[hybrid DFT (HSE06)] Ru4CoIr7 (C2) (remark: doubtful: it includes the strain energy of another functional's geometry): formation energy referenced to the Immm phases of RuCo2 and RuIr2 = -1.204 meV atom⁻¹
[TM] Ru4Co5Ir3 (C2) (remark: doubtful: it includes the strain energy of another functional's geometry): formation energy referenced to the Immm phases of RuCo2 and RuIr2 = -6.224 meV atom⁻¹